compound, method, remark, result
Ta substituting for W in an isolated 2H-WS₂ monolayer biaxially stretched by 4%, r²SCAN+rVV10, not checked against measurements, charge-neutral formation energy with respect to bcc tantalum and bcc tungsten -1.24 eV
an adatom of F on free-standing monolayer MoS2 (2H) under 4% biaxial tension, rev-vdW-DF2, depends on the cell's size; not checked against measurements, formation energy of the neutral defect relative to gas-phase F₂ -0.61 eV
chromium atom replacing tungsten in a free-standing 2H-WTe₂ monolayer, hybrid DFT (HSE06), "a hybrid suits the metal reservoir poorly; a lower bound, as the guest's own compounds aren't counted; not checked against measurements", "ΔEf, neutral charge state, W-rich, Cr supplied by bcc Cr 0.41 eV; ΔEf, neutral charge state, Te-rich, Cr supplied by bcc Cr 0.02 eV"
Ag on Mo's site in free-standing monolayer 2H-MoSe2, r²SCAN+rVV10, not checked against measurements, charge-neutral formation energy from face-centered cubic silver and body-centered cubic molybdenum 5.60 eV